We ran r2SCAN+rVV10 on the reaction H2O(g) → OH* + H* (dissociative adsorption; OH goes to the In atom and H to the N atom) at two bonded surface atoms (bare In and bare N) on bare InN(11-20) surface (1.40 nm² slab cell) and found that its transition-state interatomic distance of the O–In bond made in the reaction is 2.22 Å, its transition-state interatomic distance of the H–N bond made in the reaction is 1.36 Å, its transition-state interatomic distance of the O–H bond broken in the reaction is 1.20 Å and its νi(TS), lower bound is 1118 1/cm.